{"compound": "β-Si3N4", "system": "vacancy–C defect pair (V_{N}–C_{N}), charge -1, spin 1/2, on the N site with 3 Si at a mean 1.73 Å and the N site with 3 Si at a mean 1.74 Å, about Cs symmetry, nucleus: N with 3 Si at 1.73 to 1.74 Å, 4.16 Å from the atom with the most spin, mean of 2 alike", "method": "DD-PBE0 on HSE06 geometries", "a_iso(¹⁴N) [MHz]": 2.19, "¹⁴N anisotropic hyperfine constant b (A∥ = a + 2b) [MHz]": 0.20, "C_Q(¹⁴N) [MHz]": -2.36, "spin density integrated over the atom's Voronoi cell [electrons]": 0.004}
{"compound": "wurtzite AlN", "space_group": "P63mc", "system": "interstitial N, charge -2, spin 1/2, about Cs symmetry, nucleus: N with 3 Al at 1.77 to 1.92 Å, part of the defect, 2.08 Å from the atom with the most spin", "method": "r²SCAN on HSE06 geometries", "remark": "this charge is never the stable one; in a test radical the isotropic part was over 25% off the all-electron value", "a_iso(¹⁴N) [MHz]": 46.2, "¹⁴N anisotropic hyperfine constant b (A∥ = a + 2b) [MHz]": 19.3}
{"compound": "wurtzite GaN", "space_group": "P63mc", "system": "P on N's site, charge +1, spin 1/2, about C1 symmetry, nucleus: N with 4 Ga at 1.92 to 1.97 Å, 3.22 Å from the atom with the most spin", "method": "r²SCAN on HSE06 geometries", "remark": "in a test radical the isotropic part was over 25% off the all-electron value", "a_iso(¹⁴N) [MHz]": 6.89, "¹⁴N anisotropic hyperfine constant b (A∥ = a + 2b) [MHz]": 4.32}
{"compound": "Si2N2O", "space_group": "#36", "system": "H–N defect pair (H_{i}–N_{O}), charge +1, spin 1/2, about Cs symmetry, nucleus: N with 1 H at 1.03 Å and 2 Si at 1.78 Å, part of the defect and with the most spin", "method": "PBEsol on HSE06 geometries", "a_iso(¹⁴N) [MHz]": 9.53, "¹⁴N anisotropic hyperfine constant b (A∥ = a + 2b) [MHz]": 20.0, "C_Q(¹⁴N) [MHz]": -0.99, "spin density integrated over the atom's Voronoi cell [electrons]": 0.381}